Simulation summary

1. tetragonal CdBe3Se4 (cadmium beryllium selenide) (I-42m, No. 121), carriers: holes: PBEsol, with HSE06's band energies μ_h (best axis, full matrix elements) 190 cm²/Vs, basal-plane hole mobility (tetragonal, trigonal or hexagonal crystal) 190 cm²/Vs, hole mobility parallel to the c axis of a uniaxial crystal 130 cm²/Vs, weighted hole mobility μ(m*_DOS/m_e)^(3/2) 52 cm²/Vs, hole transport relaxation time τ_h 53 fs, magnitude of the Seebeck coefficient at a hole concentration of 10¹⁸ cm⁻³ in that model 360 μV K⁻¹
2. LiTaRhIn (F-43m), carriers: holes: PBEsol, with HSE06's band energies μ_h (best axis, full matrix elements) 260 cm²/Vs, weighted hole mobility μ(m*_DOS/m_e)^(3/2) 240 cm²/Vs, hole transport relaxation time τ_h 69 fs, magnitude of the Seebeck coefficient at a hole concentration of 10¹⁸ cm⁻³ in that model 450 μV K⁻¹, acoustic-phonon contribution to the hole resistivity, to the nearest 5% 15 %, hole DOS effective mass from the HSE06 band structure 0.94 mₑ
3. shcherbinaite (V2O5), carriers: holes: PBEsol, with HSE06's band energies μ_h (best axis, full matrix elements) 12 cm²/Vs, weighted hole mobility μ(m*_DOS/m_e)^(3/2) 75 cm²/Vs, hole transport relaxation time τ_h 10 fs, magnitude of the Seebeck coefficient at a hole concentration of 10¹⁸ cm⁻³ in that model 640 μV K⁻¹, acoustic-phonon contribution to the hole resistivity, to the nearest 5% 15 %, hole DOS effective mass from the HSE06 band structure 5.02 mₑ
4. trigonal LiAl3GeSb2 (P3m1, No. 156), carriers: holes: PBEsol, with HSE06's band energies μ_h (best axis, full matrix elements) 750 cm²/Vs, basal-plane hole mobility (tetragonal, trigonal or hexagonal crystal) 750 cm²/Vs, hole mobility parallel to the c axis of a uniaxial crystal 360 cm²/Vs, weighted mobility of holes 140 cm²/Vs, hole transport relaxation time τ_h 120 fs, magnitude of the Seebeck coefficient at a hole concentration of 10¹⁸ cm⁻³ in that model 340 μV K⁻¹